First-principles data

Task: estimate the r²SCAN+rVV10 result for a wurtzite Al0.67Sc0.33N(0001) film sandwiched between Ti-terminated TiN(111) electrodes under short-circuit conditions (8 cation planes thick, ordered alloy with zigzag chains of the rarer cation, rock-salt TiN strained to fit the film, abrupt single-domain model, polarized from bottom to top, with one added N atom in the bottom electrode, one per 55 Å², neutral cell, planes counted from the interface that the polarization points away from) (remark: not checked against measurements; the electrode is strained by up to 5.6%; an electrode reconstructed; the added atom left the layer that it was put in).
Answer: change in band position relative to the Fermi level in cation plane 7 on introducing the defect 0.00 eV and change in band position relative to the Fermi level in cation plane 8 on introducing the defect 0.02 eV

Task: estimate the r²SCAN+rVV10 result for a shorted capacitor of wurtzite AlN (0001) between Al(111) electrodes (8 cation planes thick, fcc Al strained to fit the film, abrupt single-domain model, polarized from bottom to top, with one N vacancy in the outermost layer at the bottom interface, one per 58 Å², neutral cell, planes counted from the interface that the polarization points away from) (remark: not checked against measurements; an electrode reconstructed).
Answer: change in band position relative to the Fermi level in cation plane 7 on introducing the defect -0.04 eV and change in band position relative to the Fermi level in cation plane 8 on introducing the defect -0.02 eV